Calculated properties

PET-OMat-S (machine-learned potential) run on Co3PdNi2 [P4/mmm] finished: V/N = 11.7 Å³/atom
HSE06 run on Cs2TlMnCl6, (110)-oriented film, approximately 8 Å thick, indexed in the unit cell of the ordered structure finished: VBM depth below vacuum = 6.79 eV
PBEsol run on monoclinic Tl2WCl4Br2 [C2/m], neutral Cl antisite on the Br site, 36-atom supercell, referenced to the pure elements finished: formation energy E_f = -0.30 eV
r2SCAN run on L12 Ni3Sn [Pm-3m], Na-for-Ni substitution, 1-in-24 replacement finished: cell parameter a = 3.715 angstrom, average distance from the dopant site to its 12 nearest neighbors = 2.699 angstrom, ΔV/V (per-atom volumes) = 2.141 %
N12 run on monoclinic NiNb2S6 [C2/m], neutral Nb self-interstitial, 27-atom supercell, referenced to the pure elements (remark: doubtful: it includes the strain energy of another functional's geometry) finished: formation energy E_f = -1.10 eV
HSE06 run on fluorite-type PtAl2, Si-for-Pt substitution, 1-in-8 replacement finished: electronic density of states near the Fermi level (within about 0.4 eV) = 0.284 states/eV per atom
r2SCAN+rVV10 run on hexagonal Sc6AgTe2 (10-10) [P-62m], 20.2-Å-thick slab finished: work function = 3.62 eV
PBEsol run on La2Ni2Ag [P4/mbm], (101) surface, 8.5 Å film finished: work function = 2.73 eV
TM run on Cu3Sn, (111) film, about 9 Å thick, with Pt for the outermost Sn finished: work function = 5.00 eV
HSE06 run on cubic YIrZn4 [F-43m], neutral Ir monovacancy, 24-atom simulation cell (remark: doubtful) finished: total spin moment per cell = 0.250 Bohr magnetons, highest spin moment of any atom = 0.019 Bohr magnetons
PBEsol run on tetragonal ScTi2Al4 [I4/mmm] finished: electronic density of states near the Fermi level (within about 0.4 eV) = 0.904 states/eV per atom
LDA run on tetragonal Mg5Pd4Ni (101) [P4/mmm], 11.8-Å-thick slab (remark: doubtful: it includes the strain energy of another functional's geometry) finished: E_surf = 1.94 J/m2
r2SCAN run on Tl2PdClBr3 [Amm2] finished: V/N = 33.8 Å³/atom
PBEsol run on tetragonal In12GaSn3 [P4/mmm], neutral Ga self-interstitial, 32-atom simulation cell finished: electronic density of states near the Fermi level (within about 0.4 eV) = 0.475 states/eV per atom
HSE06 run on monoclinic In3AsSb2 [Cm], neutral In antisite on the As site (5-fold site), 24-atom simulation cell finished: electronic density of states near the Fermi level (within about 0.4 eV) = 0.300 states/eV per atom
r2SCAN+D3(BJ) run on triclinic AuSb2F12 [P-1] finished: V/N = 14.1 Å³/atom
HSE06 run on Mg3CdZn2S6 [R3m], neutral Mg vacancy (site 2 of 3), 48-atom cell, from the pure elements (remark: doubtful: it includes the strain energy of another functional's geometry) finished: formation energy E_f = 6.41 eV
HSE06 run on Ta4Rh, (110)-oriented film, roughly 10 Å in thickness, corresponding to a {310} face of the cubic parent finished: theoretical energy band gap = 0.00 eV
BEEF-vdW run on orthorhombic CaLaPdCu [Amm2], Ba-for-La substitution, 1-in-6 replacement (remark: doubtful: it includes the strain energy of another functional's geometry) finished: substitution energy = 0.52 eV
r2SCAN run on trigonal ScHf3Al8 [P3m1], neutral Al monovacancy (site 3 of 4), 36-atom simulation cell finished: mean outward relaxation of the nearest neighbours around the defect = -0.145 angstrom, displacement d_max of the most displaced host atom = 0.242 angstrom
LDA run on trigonal Ca6SO2Cl6 [P-31m] (remark: doubtful: it includes the strain energy of another functional's geometry) finished: ΔE_mix vs. P-3m1 Ca2SCl2 and P-3m1 Ca2OCl2 = 35.95 meV per atom
PBEsol run on tetragonal TiCu6GeSe8 [I-4m2] finished: cell parameter a = 7.776 angstrom, lattice parameter c = 11.00 angstrom
rev-vdW-DF2 run on hexagonal RuRh3 (0001) [P63/mmc], 4.3-Å-thick slab finished: theoretical energy band gap = 0.00 eV
PET-OMat-S (machine-learned potential) run on Mg3CdS4 [P-43m] finished: Debye temperature (elastic) = 304.4 K
LDA run on hexagonal PbO [P63mc], Sb-for-Pb substitution (site 2 of 2), 1-in-16 replacement finished: substitution energy = 0.50 eV
HSE06 run on tetragonal Ti3TaIn2 (110) [P4/mmm], 4.6-Å-thick slab finished: electronic density of states near the Fermi level (within about 0.2 eV) = 0.895 states/eV per atom
r2SCAN+rVV10 run on BiGaO3 [Pmc21], (010) surface, 5.9 Å film finished: E_vac − E_CBM = 3.42 eV
PBEsol run on rhombohedral Sr2PdAl [R3m] (remark: without LO-TO splitting) finished: highest optical phonon frequency at Γ = 279 cm^-1
r2SCAN run on tetragonal Zn2SnSe4 [I-42m], Ti-for-Sn substitution, 1-in-5 replacement finished: substitution energy = -1.78 eV
r2SCAN run on MoPd2 [R-3m], (0001) surface, 20.2 Å film finished: work function = 4.17 eV
optB88-vdW run on GeBi2Sb2Te7 [P-3m1], Br substituting for Te (next to 3 Sb), 1 in 21 finished: theoretical largest energy gap near the Fermi level = 0.313 eV, theoretical electronic gap between occupied and empty levels = 0.000 eV
PBEsol run on orthorhombic Au4Zn3In [Pmma], Cd-for-In substitution, 1-in-4 replacement (remark: doubtful: the k-mesh, or the interpolation on it, may be too coarse) finished: cell parameter a = 8.644 angstrom, cell length b = 6.866 angstrom, lattice parameter c = 4.389 angstrom